Simulation summary

| formula | space group | theory | result |
|---|---|---|---|
| triclinic CaGe₂O₅ | - | DFT (r2SCAN) | hole mass (harmonic mean over directions) 2.683 m_e |
| GeSSe | P3m1 | DFT (LDA) | shear modulus (Hill average) 20.06 GPa; Young's modulus (Hill average) 52.37 GPa; elastic constant C11 127.5 GPa; elastic constant C12 66.24 GPa; elastic constant C13 21.58 GPa; elastic constant C33 35.27 GPa |